Calculated properties

* alpha-alumina, Si<sub>i</sub>, charge state +2: DFT-HSE06 on-site force constant of Si (softest direction) 39.7 eV/Å², on-site force constant of Si (intermediate direction) 40.2 eV/Å², on-site force constant of Si (stiffest direction) 40.2 eV/Å²